1. polar-face SiO2/4H-SiC structure with one Si atom near the interface replaced by Al, 1.4 Å into the 4H-SiC from interface 2, the C face, (000-1), of 4H-SiC against SiO2, at a site bonded to 4 C: hybrid DFT (HSE06) (remark: one site in one model) net spin moment (charge state +1) 0.00 μB, length of the Al atom's shortest bond, to C (charge state +1) 1.912 Å, intrinsic atomic orbital (IAO) charge of the Al atom (charge state +1) 0.91 e
2. wurtzite zinc monoxide, Si–Cu complex (SiZn–CuZn), charge +2, C1 symmetry: HSE06 at r2SCAN's lattice mean distance from Si to 4 O neighbours (for the defect's Si) 1.657 Å
3. interstitial H near the interface of SiO2 on Ge(001), 1.0 Å into the amorphous SiO2 from interface 2, bonded to 1 O at charge +1, bonded to 1 O at charge -1: DFT (r2SCAN) (remark: one site in one model; the H stays a proton, with its electrons on the stack's own atoms; the same calculation in HSE06 missed its lab check) transition level above valence band of Ge (+1/0) 0.19 eV
4. monoclinic hafnium(IV) oxide, N–Nb complex (N_i–Nb_Hf), charge -1, spin 1/2, about C1 symmetry, nucleus: Hf with 7 O at 2.03 to 2.86 Å and 1 N at 2.18 Å, 3.53 Å from the atom with the most spin: r2SCAN on HSE06 geometries (remark: hardly checked against measurements for such a metal; this charge is never the stable one; the isotropic part lacks core polarization) isotropic ¹⁷⁷Hf hyperfine coupling a 28.6 MHz, axial ¹⁷⁷Hf hyperfine coupling b (A∥ = a + 2b) 0.61 MHz
5. substitutional CH on the S site in freestanding single-layer 1T-PtS2: hybrid DFT (HSE06) (remark: a hybrid suits the metal reservoir poorly; not checked against measurements) formation energy when neutral (from graphite, H2 gas and α-S) 3.15 eV
6. Ti_Ta defect 0.8 Å beneath the Si-terminated (10-12) surface of TaSi2: rev-vdW-DF2 distance from Ti to the nearest Ta 3.23 Å
7. In-Ga-Zn oxide (amorphous, 2:1:3 metal atomic ratio), Zn atom (bonded to 4 O; 3.27 Å from the defect) at an O vacancy (charge 0; the missing O was bonded to 3 In and 1 Zn; nearest metals In at 1.9 Å, Zn at 2.3 Å, In at 2.4 Å, In at 2.5 Å and Zn at 2.8 Å): DFT (r2SCAN) (remark: not checked against measurements; a learned potential made the glass; it may ionize in a larger cell; with the core hole its sign may differ) initial-state Zn 1s binding-energy shift (relative to its element's mean in the defect-free film) 0.12 eV, initial-state Zn 1s binding-energy shift (relative to the same atom without the defect) 0.26 eV
8. a single Rh adatom on Os(0001): r2SCAN+rVV10 distance to the nearest Os atom (at its lowest site) 2.46 Å, height above the clean surface's outermost atom (at its lowest site) 1.81 Å, Bader charge (at its lowest site) -0.15 e, magnitude of its Hirshfeld spin moment (at its lowest site) 0.00 μB, energy in the hcp hollow less that in the fcc hollow -0.469 eV
9. zinc-blende gallium monophosphide (space group F-43m), Ag replacing Ga (AgGa), net spin 2 μB at charge 0 and 1 μB at charge -1: HISS (remark: the spin is unsure; this method missed its lab check) transition level above valence band (0/-1) 0.57 eV, transition level below conduction band (0/-1) 1.97 eV
10. dimerized Ge(100)-(2×1) surface with one Cl per dimer atom, after 18.8 O/nm² are adsorbed, reaction O(g) → O(surface), 1.28 nm² cell: rev-vdW-DF2//r2SCAN+rVV10 (remark: r2SCAN+rVV10 missed its lab check on metals; a rebuilt layer, which a real surface needn't reach) mean reaction energy (from zero up to this coverage) -5.47 eV
11. reaction SiH3N(CH3)2* → N(CH3)2* + SiH3* on Si-terminated MnP-type RhSi(011) (axes b < a < c) precovered with 10.1 F per nm², 1.58 nm² cell: harmonic transition-state theory on optB88-vdW//rev-vdW-DF2 (remark: the same calculation in rev-vdW-DF2 missed its lab check on clean surfaces' barriers; the layer has a lower arrangement that the search missed; the barrier may be far too high, as the path may not begin at the reactant's lowest pose; the surface itself rearranges; counts from the reactant's rearranged layer; the top may be too high, as its layer is in a higher form than the reactant's; may include a further rebuilding of the surface; any barrier to entering the layer is left out; only an estimate, as no saddle converged; may be too fast, as any rise to the separated fragments isn't counted; further bonds break past the saddle) log10 of the reaction probability per collision from the gas (300 °C, if the layer doesn't block it) -0.2
12. wurtzite GaN (space group P63mc), Sc on Ga's site next to interstitial F, charge -1, atom: Sc with 1 F at 1.97 Å and 4 N at 2.09 to 2.15 Å, part of the defect: r2SCAN ΔSCF (remark: such values missed their lab check, which had only other elements) core-level Sc 2p binding-energy shift (relative to Sc on Ga's site at charge 0) -0.31 eV, initial-state part of the Sc 2p shift (relative to Sc on Ga's site at charge 0) -0.33 eV, final-state (screening) part of the Sc 2p shift (relative to Sc on Ga's site at charge 0) 0.02 eV
13. diamond cubic elemental silicon (space group Fd-3m), Se–Sb complex (SeSi–SbSi), charge 0, spin 1/2, about C3v symmetry, nucleus: Se with 3 Si at 2.42 Å, part of the defect, 2.42 Å from the atom with the most spin: hybrid DFT (HSE06) (remark: probably depends on the cell's size) net spin on the atom (in its Voronoi cell) 0.027 electrons, net s spin on the atom (in its PAW sphere) 0.024 electrons, net p spin on the atom (in its PAW sphere) -0.006 electrons, net d spin on the atom (in its PAW sphere) 0.003 electrons
14. AlN (space group P63mc), cleavage through a sheet of Ca on Al sites in the (10-10) plane, wurtzite structure, 1.62 Ca per nm² or 1 per 4 primitive cells of the plane, neutral cell, cut between atomic planes 1.79 Å apart, with Al and N outermost on both sides: HSE06 on r2SCAN geometries (remark: not checked against measurements; may depend on the slab's thickness) change in the relaxed work of separation per Ca atom (its segregation energy from the crystal to the new surface, negative if it embrittles) -3.95 eV, relative change in the relaxed work of separation (from the pure crystal's) -21.9 %, relaxed work of separation (both faces together) 3.65 J/m²
15. hydroxylated α-Al2O3(0001) (15.3 bridging OH/nm²), F atom (bonded to Ta; accepting an H bond from O; one of 5 alike) of intact adsorbed TaF5, coverage 0.73 per nm²: PBEsol ΔSCF on r2SCAN+rVV10 geometries (remark: not checked against measurements; a bond of the surface opens) core-level F 1s binding-energy shift (relative to F bonded to Ta in gaseous TaF5, a mean over 5 such atoms) -2.91 eV
16. In-Ga-Zn oxide (amorphous, 1:3:2 metal atomic ratio), O atom (bonded to 2 In and 2 Ga; 3.35 Å from the defect) at an O vacancy (charge +2; the missing O was bonded to 2 Ga and 1 Zn; nearest metals Ga at 1.9 Å, Zn at 2.1 Å, Ga at 2.6 Å, Ga at 3.2 Å and Zn at 3.3 Å): DFT (r2SCAN) (remark: not checked against measurements; a learned potential made the glass; without the cell's charged background, about 0.2 eV higher per unit of positive charge; with the core hole its sign may differ) initial-state O 1s binding-energy shift (relative to its element's mean in the defect-free film) 0.02 eV, initial-state O 1s binding-energy shift (relative to the same atom without the defect) -0.38 eV
17. GaAlAs2 (P-4m2) with Te on 6.25% of the As sites (1.4×10²¹ cm⁻³), ordered alloy, periodic array of neutral dopants, at the undoped r2SCAN lattice, no spin-orbit coupling: LAK on r2SCAN geometries (remark: the same calculation in HSE06 missed its lab check) theoretical change in the band gap (undoped host with as many electrons in jellium) -0.005 eV
18. gaseous NbCl4(NEtMe)⁻, doublet, anion of: tetrachloro(ethylmethylamido)niobium: ωB97X-D3(BJ) largest Cl-Nb-N angle 107 degrees
19. a single W adatom on Pt(100): r2SCAN+rVV10 (remark: a lower site may have been missed; the adatom is metastable, as it's lower once it enters or rearranges the surface) distance to the nearest Pt atom (at its lowest site) 2.42 Å, height above the clean surface's outermost atom (at its lowest site) 1.40 Å, Bader charge (at its lowest site) 1.15 e, magnitude of its Hirshfeld spin moment (at its lowest site) 0.91 μB
20. In-Ga-Zn oxide (amorphous, 2:1:1 metal atomic ratio), O atom (bonded to 4 In at 2.14 to 2.38 Å), defect-free, quenched sample 8: LAK on r2SCAN geometries (remark: such values missed their lab check; a learned potential made the glass) quadrupole coupling C_Q of ¹⁷O 2.75 MHz
21. monoclinic (P21/c) Hf0.5Zr0.5O2 with Ga on 3.12% of the cation sites and F on 1.56% of the anion sites, stress-free, one quasi-random Zr16Hf15GaO63F cell: r2SCAN+rVV10 (remark: not checked against measurements) mean optical permittivity 4.69
22. splitting of surface-bound CH3OH into surface-bound CH2OH and H on the ruthenium (10-15) surface already carrying 1.8 cyclopentadienyl ligands per square nanometer, 1.69 nm² cell: RPBE//rev-vdW-DF2 (remark: the barrier may be too high, as the path starts above the reactants' lowest state) activation barrier from the adsorbed reactant 0.75 eV, reverse activation barrier from the separately adsorbed products 0.93 eV
23. monoclinic ZrO2 (space group P21/c), Si on Zr's site next to Ti on Zr's site, charge +1, spin 1/2, about C1 symmetry, nucleus: Zr with 7 O at 2.04 to 2.28 Å, 2.18 Å from the atom with the most spin: DD-PBE0 on HSE06 geometries (remark: a lower, rearranged state exists) quadrupole coupling eQVzz/h of ⁹¹Zr -31.0 MHz, net spin on the atom (in its Voronoi cell) -0.003 electrons
24. non-crystalline In-Ga oxide of metal composition In:Ga = 2:1, In atom (bonded to 6 O; 3.40 Å from the defect) at an O vacancy holding one H (charge -1; as H on metal; the missing O was bonded to 2 In and 1 Ga; nearest metals In at 1.9 Å, In at 2.0 Å, Ga at 2.8 Å, In at 3.4 Å and In at 3.4 Å): DFT (r2SCAN) (remark: not checked against measurements; a learned potential made the glass; it may ionize in a larger cell; metals trap two of the electrons, and in HSE06 such forms are almost never as stable as charge +1; includes a lasting rearrangement of the glass; without the cell's charged background, about 0.2 eV higher per unit of positive charge; with the core hole its sign may differ) initial-state In 1s binding-energy shift (relative to its element's mean in the defect-free film) -0.24 eV, initial-state In 1s binding-energy shift (relative to the same atom without the defect) -0.04 eV
25. (111) face of bare gold, ordered monolayer of the carboxylic acid C12H24O3 (R-COOH → RCOO* + ½ H2, R = 11-hydroxyundecyl), 5.49 molecules per nm², 2 per cell: BEEF-vdW on rev-vdW-DF2 geometries (remark: this kind of calculation missed its lab check; such changes were mostly too negative; without the herringbone reconstruction) change in work function on coating -0.82 eV
26. one boron atom introduced into the amorphous Ru50Ta50 structure, mean over cells: r2SCAN on a learned potential's geometries (remark: one hop may have a higher saddle; an unconverged hop may be higher; a learned potential made the glass) mean hop length along the easiest endless path 1.6 Å
27. wet-etch step in which HF in water breaks the Al-F bond of AlF2(H2O)3-F, 3 further explicit waters, etchant at 1 mol/L, a path on which the metal first binds the new group: ωB97M-V/SMD//B3LYP-D4 (remark: this method missed its lab check) Gibbs energy of the product complex relative to the separated reactants (25 °C) -3.8 kJ/mol
28. dissociation of adsorbed CH2C(CH2)NCHCHN into adsorbed CH2C(CH2)N and CHCHN on the Al-terminated NiAl(100) surface: rev-vdW-DF2 (remark: this method missed its lab check) activation barrier from the adsorbed reactant 1.24 eV
29. polar Pca2_1 Hf0.5Zr0.5O2(001) slab between the Ta faces of two TaN(111) electrodes shorted together, 8 cation planes thick, ordered alloy, rock-salt TaN strained to fit the film, abrupt single-domain model, polarization counted from cubic fluorite, with 1/2 N added for each outermost cation at its top interface, polarized away from the top interface: r2SCAN+rVV10 (remark: not checked against measurements; an electrode reconstructed) out-of-plane zero-field polarization of the structure in the film's middle (counted from cubic fluorite) 61.2 μC/cm², electric displacement field in the film's middle 63.3 μC/cm², out-of-plane strain in the film's middle (relative to the bulk at the same in-plane lattice) -0.4 %
30. c-boron nitride, S–O complex (SN–ON), charge +1, spin 1/2, about Cs symmetry, nucleus: N with 4 B at 1.55 to 1.57 Å, 3.68 Å from the atom with the most spin, mean of 2 alike: hybrid DFT (HSE06) (remark: this charge is never the stable one) net p spin on the atom (in its PAW sphere) 0.004 electrons
31. (110) surface of CuBr, reaction Cu(py)* + pyridine(g) → Cu(py)2* (py = pyridine) at a top Cu atom (originally bonded to 3 Br), 1.78 nm² cell: RPBE//r2SCAN+rVV10 (remark: not checked against measurements; the whole slab distorted, so it may not be the real surface) reaction energy of the ligand's uptake 0.33 eV
32. non-crystalline Ga-Zn oxide of metal composition Ga:Zn = 1:5, O atom (bonded to 2 Ga and 2 Zn; to 1 Ga and 2 Zn without the defect; 2.68 Å from the defect) at an O vacancy holding two H (charge 0; as two H on metals; the missing O was bonded to 4 Zn; nearest metals Zn at 2.0 Å, Zn at 2.1 Å, Zn at 2.4 Å, Zn at 2.8 Å and Zn at 2.9 Å): DFT (r2SCAN) (remark: not checked against measurements; a learned potential made the glass; includes a lasting rearrangement of the glass; with the core hole its sign may differ) initial-state O 1s binding-energy shift (relative to its element's mean in the defect-free film) 0.27 eV, initial-state O 1s binding-energy shift (relative to the same atom without the defect) 0.52 eV